Simulation summary

- the gas-phase ligand exchange WH(O)2Cl + AlH3 → WH2(O)2 + AlH2Cl: r²SCAN-D4//ωB97X-D3(BJ) (remark: not checked against measurements) molar reaction enthalpy ΔrH at T = 298 K -7.1 kJ mol⁻¹
- gas-phase reaction of Si(CH3)3(N(CH3)2) and GeH4 yielding SiH(CH3)3 and GeH3N(CH3)2: CCSD(T)//ωB97X-D3(BJ) (remark: not checked against measurements) molar reaction enthalpy ΔrH at T = 298 K 55.1 kJ mol⁻¹
- gas-phase ligand exchange Ir(hfac)(CO)2 + SiH3N(CH3)2 → Ir(N(CH3)2)(CO)2 + SiH3OC(CF3)(CHC(CF3)(O)), hfac: hexafluoroacetylacetonate: r²SCAN-D4//ωB97X-D3(BJ) (remark: not checked against measurements) molar reaction enthalpy ΔrH at T = 298 K 116.7 kJ mol⁻¹
- the gas-phase oxidative addition PtCl2(CO) + HF → PtHCl2F(CO): r²SCAN-D4//ωB97X-D3(BJ) (remark: the same calculation in ωB97M-V missed its lab check on transition metals' reaction enthalpies; a species has a lower, rearranged form) molar reaction enthalpy ΔrH at T = 298 K 32.9 kJ mol⁻¹
- O-transfer channel of the gas-phase NiCl2 + N2O reaction leading to NiOCl2 + N2: ωB97M-V//ωB97X-D3(BJ) (remark: this method missed its lab check on transition metals' reaction enthalpies) molar reaction enthalpy ΔrH at T = 298 K 85.1 kJ mol⁻¹, ΔG of reaction at 100 °C and 1 bar 74.7 kJ mol⁻¹, ΔG of reaction at 200 °C and 1 bar 71.7 kJ mol⁻¹, ΔG of reaction at 300 °C and 1 bar 68.5 kJ mol⁻¹, ΔG of reaction at 400 °C and 1 bar 65.4 kJ mol⁻¹
- gas-phase ligand exchange Cu(iPr-amd) + SiH2I2 → CuI + SiH2IN(C(CH3)(NCH(CH3)2))(CH(CH3)2), iPr-amd: N,N'-diisopropylacetamidinate: PW6B95-D3(BJ)//ωB97X-D3(BJ) (remark: not checked against measurements) molar reaction enthalpy ΔrH at T = 298 K -111.1 kJ mol⁻¹
- gas-phase oxidative addition NbCp(CO)3 + Si2H6 → Nb(SiH3)2Cp(CO)3: r²SCAN-D4//ωB97X-D3(BJ) (remark: the same calculation in ωB97M-V missed its lab check on transition metals' reaction enthalpies) molar reaction enthalpy ΔrH at T = 298 K -118.1 kJ mol⁻¹
- gas-phase Si(CH3)3(N(CH3)2) + CH3CH2OH ⟶ Si(CH3)3(OCH2CH3) + HN(CH3)2: PW6B95-D3(BJ)//ωB97X-D3(BJ) molar reaction enthalpy ΔrH at T = 298 K -51.8 kJ mol⁻¹
- gas-phase Rh(Me-amd)(CO)2 + N2H4 → Rh(NH2NH)(CO)2 + HMe-amd, HMe-amd: N,N'-dimethylacetamidine, Me-amd: N,N'-dimethylacetamidinate: PW6B95-D3(BJ)//ωB97X-D3(BJ) (remark: the same calculation in ωB97M-V missed its lab check on transition metals' reaction enthalpies) molar reaction enthalpy ΔrH at T = 298 K 35.0 kJ mol⁻¹
- gas-phase ligand exchange Ru(CH3)Cp(CO)2 + AlCl3 → Ru(CH3)Cl(CO)2 + AlCpCl2: ωB97M-V//ωB97X-D3(BJ) (remark: not checked against measurements) molar reaction enthalpy ΔrH at T = 298 K 175.9 kJ mol⁻¹, ΔG of reaction at 100 °C and 1 bar 158.5 kJ mol⁻¹, ΔG of reaction at 200 °C and 1 bar 154.1 kJ mol⁻¹, ΔG of reaction at 300 °C and 1 bar 149.7 kJ mol⁻¹, ΔG of reaction at 400 °C and 1 bar 145.3 kJ mol⁻¹
- the gas-phase abstraction MoH2(EtCp)2 + CH3 → MoH2(cyclo[C(CHCH3)CHCHCHCH])(EtCp) + CH4: r²SCAN-D4//ωB97X-D3(BJ) (remark: the same calculation in ωB97M-V missed its lab check on transition metals' reaction enthalpies) molar reaction enthalpy ΔrH at T = 298 K -73.7 kJ mol⁻¹
- metathesis reaction TiH3Br + SiH4 → TiH4 + SiH3Br in the gas phase: ωB97M-V//ωB97X-D3(BJ) (remark: not checked against measurements) molar reaction enthalpy ΔrH at T = 298 K 122.0 kJ mol⁻¹, ΔG of reaction at 100 °C and 1 bar 122.6 kJ mol⁻¹, ΔG of reaction at 200 °C and 1 bar 122.7 kJ mol⁻¹, ΔG of reaction at 300 °C and 1 bar 122.8 kJ mol⁻¹, ΔG of reaction at 400 °C and 1 bar 122.8 kJ mol⁻¹
- gas-phase reaction Al(CH3CH(CH3)O)(CH3)2 + Si(NH2)(OSiH3)3 → Al(CH3CH(CH3)O)(CH3)(NH2) + Si(CH3)(OSiH3)3, second reactant: a molecular model of an amino group on oxide; surface modeled: silicon oxynitride: ωB97M-V//ωB97X-D3(BJ) (remark: not checked against measurements) molar reaction enthalpy ΔrH at T = 298 K -30.2 kJ mol⁻¹, ΔG of reaction at 100 °C and 1 bar -15.4 kJ mol⁻¹, ΔG of reaction at 200 °C and 1 bar -12.2 kJ mol⁻¹, ΔG of reaction at 300 °C and 1 bar -9.0 kJ mol⁻¹, ΔG of reaction at 400 °C and 1 bar -6.0 kJ mol⁻¹
- the gas-phase protolysis Rh(MeCp)(chd) + PH3 → Rh(PH2)(chd) + MeCpH, MeCpH: 1-methylcyclopentadiene, chd: 1,3-cyclohexadiene: PBE0-D3(BJ)//ωB97X-D3(BJ) (remark: the same calculation in ωB97M-V missed its lab check on transition metals' reaction enthalpies) molar reaction enthalpy ΔrH at T = 298 K 163.6 kJ mol⁻¹
- homogeneous gas-phase protolytic reaction between SiH(CH3)3 and H2 producing SiH2(CH3)2 and CH4: ωB97M-V//ωB97X-D3(BJ) molar reaction enthalpy ΔrH at T = 298 K -11.9 kJ mol⁻¹, ΔG of reaction at 100 °C and 1 bar -20.1 kJ mol⁻¹, ΔG of reaction at 200 °C and 1 bar -21.7 kJ mol⁻¹, ΔG of reaction at 300 °C and 1 bar -22.9 kJ mol⁻¹, ΔG of reaction at 400 °C and 1 bar -23.7 kJ mol⁻¹
- homogeneous gas-phase protolytic reaction between Pt(CH2CHCH2)2 and CH3SH producing Pt(CH2CHCH2)(CH3S) and CH3CHCH2: PBE0-D3(BJ)//ωB97X-D3(BJ) (remark: the same calculation in ωB97M-V missed its lab check on transition metals' reaction enthalpies) molar reaction enthalpy ΔrH at T = 298 K -10.6 kJ mol⁻¹
- gas-phase protolysis MoH2(EtCp)2 + HCOOH → MoH(EtCp)2(HCOO) + H2: PBE0-D3(BJ)//ωB97X-D3(BJ) (remark: the same calculation in ωB97M-V missed its lab check on transition metals' reaction enthalpies) molar reaction enthalpy ΔrH at T = 298 K -14.7 kJ mol⁻¹
- homogeneous gas-phase protolytic reaction between MoO2Cl2 and HBr producing MoO2BrCl and HCl: PW6B95-D3(BJ)//ωB97X-D3(BJ) (remark: the same calculation in ωB97M-V missed its lab check on transition metals' reaction enthalpies) molar reaction enthalpy ΔrH at T = 298 K -5.6 kJ mol⁻¹
- the gas-phase oxidative addition Rh(CH2CHCH2)(CO)2 + N2H4 → Rh(CH2CHCH2)(NH2)2(CO)2: PW6B95-D3(BJ)//ωB97X-D3(BJ) (remark: the same calculation in ωB97M-V missed its lab check on transition metals' reaction enthalpies; a species has a lower, rearranged form) molar reaction enthalpy ΔrH at T = 298 K 46.8 kJ mol⁻¹
- gas-phase ligand exchange via proton transfer TaI5 + (CH3)2NNH2 → Ta(CH3N(CH3)NH)I4 + HI: PBE0-D3(BJ)//ωB97X-D3(BJ) (remark: the same calculation in ωB97M-V missed its lab check on transition metals' reaction enthalpies) molar reaction enthalpy ΔrH at T = 298 K -36.7 kJ mol⁻¹
- homogeneous gas-phase protolytic reaction between Al(CH3)2Cl and HBr producing Al(CH3)2Br and HCl: PBE0-D3(BJ)//ωB97X-D3(BJ) molar reaction enthalpy ΔrH at T = 298 K -0.4 kJ mol⁻¹
- gas-phase reaction of SiH2(CH3)(N(CH3)2) and SiH4 yielding SiH3N(CH3)2 and SiH3CH3: PBE0-D3(BJ)//ωB97X-D3(BJ) (remark: not checked against measurements) molar reaction enthalpy ΔrH at T = 298 K 6.0 kJ mol⁻¹
- the gas-phase protolysis MoBr4 + (CH3)2NNH2 → Mo(CH3N(CH3)NH)Br3 + HBr: ωB97M-V//ωB97X-D3(BJ) (remark: this method missed its lab check on transition metals' reaction enthalpies) molar reaction enthalpy ΔrH at T = 298 K -24.3 kJ mol⁻¹, ΔG of reaction at 100 °C and 1 bar -18.1 kJ mol⁻¹, ΔG of reaction at 200 °C and 1 bar -16.8 kJ mol⁻¹, ΔG of reaction at 300 °C and 1 bar -15.8 kJ mol⁻¹, ΔG of reaction at 400 °C and 1 bar -14.9 kJ mol⁻¹
- gas-phase ligand exchange AlHF2 + AlH3 → AlH2F + AlH2F: ωB97M-V//ωB97X-D3(BJ) (remark: not checked against measurements) molar reaction enthalpy ΔrH at T = 298 K -3.6 kJ mol⁻¹, ΔG of reaction at 100 °C and 1 bar -7.3 kJ mol⁻¹, ΔG of reaction at 200 °C and 1 bar -8.3 kJ mol⁻¹, ΔG of reaction at 300 °C and 1 bar -9.3 kJ mol⁻¹, ΔG of reaction at 400 °C and 1 bar -10.3 kJ mol⁻¹